First-principles data

Cd2STe in Pmc21, (010) surface, 22.5 Å film by SevenNet-0+D3(BJ) (machine-learned potential) -> γ_surf 0.36 J m⁻²
Fe4Co3Pd in I41/amd, #141, (110) slab, 6.1 Å film by PET-OMat-S (machine-learned potential) -> γ_surf 1.98 J m⁻²